InAlGa₆O₁₂ (P1) / LDA (remark: doubtful: the cell and its end members may not have kept one structure) / ΔH_mix relative to Ga₃AlO₆ (Cm) and Ga₃InO₆ (Cm) -1.399 meV atom⁻¹